DFT results

Q: What does TASK give for near-interface O interstitial in the m-HfO2(001)/a-SiO2 stack (5.1 Å into the monoclinic HfO2 from interface 2, bonded to 3 Hf + 1 O at charge +2, bonded to 3 Hf at charge -2) (remark: one site in one model; the defect moves or rebonds away from this site; not converged with the cell's size; the same calculation in HSE06 missed its lab check)?
A: The transition level above valence band of monoclinic HfO2 (+2/0) is 0.31 eV.